{"compound": "monoclinic Al₄P₆S₁₈", "space_group": "C2", "system": "absolute temperature 600 K", "method": "r2SCAN+rVV10", "frequency below which heat is carried (50%) [cm-1]": 49, "frequency below which heat is carried (90%) [cm-1]": 92}
{"compound": "cubic Gd₂O₃", "system": "absolute temperature 600 K", "method": "r2SCAN", "frequency below which heat is carried (50%) [cm-1]": 46, "frequency below which heat is carried (90%) [cm-1]": 109}
{"compound": "monoclinic Ba₃O₉PtRuY", "space_group": "C2/m", "system": "absolute temperature 300 K", "method": "r2SCAN", "frequency below which heat is carried (50%) [cm-1]": 51, "frequency below which heat is carried (90%) [cm-1]": 208}
{"compound": "tetragonal Ga₂GeMgN₄", "space_group": "I4̄2m", "system": "absolute temperature 600 K", "method": "r2SCAN", "frequency below which heat is carried (50%) [cm-1]": 98, "frequency below which heat is carried (90%) [cm-1]": 179}